First-principles data

Calculations on the reaction CCHCHCHCC* + O* → CCHCCHCC* + OH* on Ru(10-15) with rev-vdW-DF2 (remark: not checked against measurements) yield a reaction energy E_rxn, non-interacting separate adsorbates of 0.92 eV.